crystal & space group & case & method & result \\
\hline
monoclinic Fe5Co3Pt8 & #6 & Ru substituting for Fe (Ru_Fe) (site 3 of 5), site fraction 1/10 & PBEsol & N(E) within ~0.4 eV of EF 0.937 states/eV per atom; spin polarization near the Fermi level -35.48 %; total magnetic moment per cell 42.6 Bohr magnetons; maximum local spin moment 3.016 Bohr magnetons \\
tetragonal ordered IrGa0.75Al0.25 & #123 & - & OFR2 & N(E) within ~0.4 eV of EF 0.313 states/eV per atom \\
ScZrSi & P31m & Ge substituting for Si (next to 6 Sc and 3 Zr), 1 in 18 & LDA & N(E) within ~0.4 eV of EF 1.107 states/eV per atom \\
orthorhombic Fe15PdB8 & #44 & - & SCAN+rVV10 & N(E) within ~0.4 eV of EF 0.456 states/eV per atom; spin polarization near the Fermi level -42.43 %; maximum local spin moment 2.581 Bohr magnetons \\
Ni3PtTiSi3 & Cmm2 & - & PBEsol & N(E) within ~0.4 eV of EF 0.527 states/eV per atom \\
tetragonal ordered Zr3In0.75Ga0.25 & #123 & neutral Zr antisite on the In site (Zr_In) (site 1 of 2), 32 atoms per supercell & SOGGA11 & N(E) within ~0.4 eV of EF 1.044 states/eV per atom \\
orthorhombic Cu3SbS4 & #31 & Si substituting for Cu (Si_Cu) (site 1 of 2), site fraction 1/12 & HSE06 & N(E) within ~0.4 eV of EF 0.116 states/eV per atom \\
tetragonal NiCu2Al & #123 & Zn substituting for Al (Zn_Al), 25% Zn-doped & AM05 & N(E) within ~0.4 eV of EF 0.377 states/eV per atom \\